First-principles data

compound & case & method & remark & result \\
\hline
amorphous ternary oxide containing indium and gallium in a mole ratio of 3 to 1 & In atom (bonded to 6 O; 3.27 Å from the defect) at interstitial H (charge -1; as a hydroxyl; nearest metals Ga at 2.7 Å, Ga at 2.7 Å, In at 2.8 Å, In at 2.8 Å and Ga at 3.2 Å) & DFT-r2SCAN & not checked against measurements; a learned potential made the glass; metals trap two of the electrons, and in HSE06 such forms are almost never as stable as charge +1; includes a lasting rearrangement of the glass; without the cell's charged background, about 0.2 eV higher per unit of positive charge; with the core hole its sign may differ & In 1s BE shift (initial state only) vs. mean In BE of the defect-free film 0.10 eV; initial-state contribution to the In 1s binding energy shift, referenced to the same atom with no defect present 0.06 eV \\
regular Si-Si bond + Cl near the SiO2/Si(001) interface (model 3) & 1.6 Å into the Si from interface 1 & HISS & one site in one model; the passivant doesn't stay bonded at the defect; its depth differs with its charge; not checked against measurements & binding energy relative to an isolated Cl atom with the Fermi level at the Si conduction band minimum (positive = bound) 1.79 eV \\